First-principles data

With r2SCAN+rVV10, we obtain for the band of the O-H stretch of weakly hydrogen-bonded OH bonded to Si (one mode per cell) at the reacting site after the step O-H* + SiH3(NiPr2) → O-SiH3* + HNiPr2 on amorphous SiO₂ with 4.1 OH/nm² (cell covering 1.5 square nanometres) (remark: such values missed their lab check in r2SCAN+rVV10; one small patch, and a learned potential made the glass; the product may have lower forms; rough for a hydrogen-bonded group) a Morse-estimated fundamental ν_01 of 3553 1/cm.
Calculations on the gas-phase EI fragmentation pathway TaCl₄Br + e⁻ → TaCl₃Br + Cl⁺ + 2e⁻ with CCSD(T)//ωB97X-D3(BJ) (remark: not checked against measurements) yield a thermochemical threshold at 0 K of 16.48 eV.